* GdPt4In (space group F-43m): DFT (PBE) maximum magnetic moment on an individual atom 6.92 Bohr magnetons, saturation magnetization 0.00 T, magnitude of the spin polarization at the Fermi level 0.0 %, energetic preference for ferromagnetism over the lowest-lying alternative ordering -2 meV per magnetic atom
* LiMnNiSi (space group P4/nmm, no. 129): DFT (r2SCAN) maximum magnetic moment on an individual atom 3.78 Bohr magnetons, saturation magnetization 0.98 T, magnitude of the spin polarization at the Fermi level 0.0 %, energetic preference for ferromagnetism over the lowest-lying alternative ordering 74 meV per magnetic atom
* CaCd2Fe(SO4)4 (space group Pm): DFT (r2SCAN) (remark: the magnetic order is undecided) maximum magnetic moment on an individual atom 3.47 Bohr magnetons, saturation magnetization 0.16 T
* LiCo2FeS4 (space group Pc, no. 7): DFT (r2SCAN) maximum magnetic moment on an individual atom 3.44 Bohr magnetons, saturation magnetization 0.08 T